We ran EAM (force field) on NiPdAg₃ [P2/m] (at 8 GPa) and found that its lowest optical phonon frequency at Γ (imaginary shown as negative) is 53.20 cm^-1.